| Crystal | System | Theory | Remark | Result |
|---|---|---|---|---|
| amorphous Al2O3 film surface with an areal OH density of 7.2/nm² | MoF6 adsorbed on a full inhibitor layer of acetic acid (bound by AcOH + OH* → C2H3O2* + H2O; 5.4 per nm²), less one molecule per cell,, 1.11 nm² periodic slab model | r2SCAN+rVV10 | not checked against measurements; one patch of a glass that a learned potential made; the reference layer relaxed to a lower form; the slab has a lower form | molecular adsorption energy (negative if bound) -0.57 eV |
| HfO2/Si(001) interface with a nearby oxygen vacancy | interface 2 between the lower (001) face of Si and amorphous HfO2, 2.6 Å into the HfO2, 3 Hf nearest neighbours | TASK | one site in one model; a lower structure may be missing; the same calculation in HSE06 missed its lab check | effective correlation energy U (charge +1) 0.48 eV |